Computed values

Within hybrid DFT (HSE06), a substitutional zirconium impurity at the aluminum site neighboring the hydrogen interstitial in sapphire (Al2O3) (charge -2, spin 1, about C3 symmetry, nucleus: O with 3 Al at 1.79 to 1.88 Å and 1 Zr at 2.15 Å, 2.15 Å from the atom with the most spin, mean of 3 alike) is found to have an a_iso(¹⁷O) of 1.46 MHz, an anisotropic part b of the ¹⁷O hyperfine interaction (A∥ = a_iso + 2b) of 2.42 MHz, a ¹⁷O quadrupolar coupling constant CQ of 2.62 MHz, an asymmetry of the EFG tensor of 0.73, a Voronoi spin population of the atom of 0.095 electrons and a net p-electron spin within the atom's projector augmented-wave sphere of 0.022 electrons. Within hybrid DFT (HSE06), a substitutional copper impurity at the germanium site in tetragonal GeO2 (charge 0, spin 3/2, about Cs symmetry, nucleus: O with 2 Ge at 1.84 to 1.86 Å and 1 Cu at 1.90 Å, 1.9 Å from the atom with the most spin) is found to have an a_iso(¹⁷O) of -23.7 MHz, an anisotropic part b of the ¹⁷O hyperfine interaction (A∥ = a_iso + 2b) of -10.4 MHz, a ¹⁷O quadrupolar coupling constant CQ of 8.66 MHz, an asymmetry of the EFG tensor of 0.19, a Voronoi spin population of the atom of 0.173 electrons and a Ns↑ − Ns↓ in the atom's PAW sphere of 0.009 electrons. Within PBEsol on HSE06 geometries, a substitutional osmium impurity at the hafnium site in baddeleyite-type HfO2 (charge 0, spin 1, about C1 symmetry, nucleus: O with 1 Os at 1.94 Å and 2 Hf at 2.06 to 2.17 Å, 1.94 Å from the atom with the most spin) is found to have an a_iso(¹⁷O) of -2.21 MHz, an anisotropic part b of the ¹⁷O hyperfine interaction (A∥ = a_iso + 2b) of -5.32 MHz, a ¹⁷O quadrupolar coupling constant CQ of -3.68 MHz and a Voronoi spin population of the atom of 0.130 electrons. Within DD-PBE0 on HSE06 geometries, a substitutional nickel impurity at the zirconium site in monoclinic ZrO2 [P21/c, #14] (charge 0, spin 1, about C1 symmetry, nucleus: O with 3 Zr at 2.03 to 2.18 Å, 4.52 Å from the atom with the most spin) (remark: a lower, rearranged state exists) is found to have an a_iso(¹⁷O) of -2.43 MHz, an anisotropic part b of the ¹⁷O hyperfine interaction (A∥ = a_iso + 2b) of -2.78 MHz, a ¹⁷O quadrupolar coupling constant CQ of -1.00 MHz and a Voronoi spin population of the atom of 0.030 electrons. Within hybrid DFT (HSE06), a substitutional aluminum impurity at the hafnium site neighboring a substitutional tungsten impurity at the hafnium site in ordered Hf0.5Zr0.5O2 [Pc, #7] (polar orthorhombic phase, Hf and Zr in alternate (001) planes, charge -1, spin 1, about C1 symmetry, nucleus: O with 1 W at 1.98 Å and 2 Zr at 2.03 to 2.12 Å, 1.98 Å from the atom with the most spin) is found to have an a_iso(¹⁷O) of 1.40 MHz, an anisotropic part b of the ¹⁷O hyperfine interaction (A∥ = a_iso + 2b) of -2.79 MHz, a ¹⁷O quadrupolar coupling constant CQ of -2.46 MHz, an asymmetry of the EFG tensor of 0.51, a Voronoi spin population of the atom of 0.070 electrons and a net p-electron spin within the atom's projector augmented-wave sphere of 0.019 electrons. A substitutional iron impurity at the gallium site neighboring a substitutional magnesium impurity at the gallium site in monoclinic Ga2O3 (charge -1, spin 5/2, on the Ga site with 6 O at a mean 2.00 Å and the Ga site with 6 O at a mean 2.00 Å, about C1 symmetry, nucleus: O with 2 Ga at 1.83 to 1.84 Å and 1 Fe at 1.98 Å, 1.98 Å from the atom with the most spin) was studied in PBEsol on HSE06 geometries, where its a_iso(¹⁷O) equals -17.1 MHz, its anisotropic part b of the ¹⁷O hyperfine interaction (A∥ = a_iso + 2b) equals -1.59 MHz, its ¹⁷O quadrupolar coupling constant CQ equals 5.57 MHz and its Voronoi spin population of the atom equals 0.131 electrons. Within DD-PBE0 on HSE06 geometries, a substitutional scandium impurity at the magnesium site neighboring a magnesium monovacancy in magnesium oxide (MgO) (charge 0, spin 1/2, about Cs symmetry, nucleus: O with 5 Mg at 2.14 to 2.22 Å, with the most spin) (remark: HSE06, which gave the structure, may spread the hole too far) is found to have an a_iso(¹⁷O) of -53.3 MHz, an anisotropic part b of the ¹⁷O hyperfine interaction (A∥ = a_iso + 2b) of -124 MHz, a ¹⁷O quadrupolar coupling constant CQ of -15.8 MHz and a Voronoi spin population of the atom of 0.847 electrons.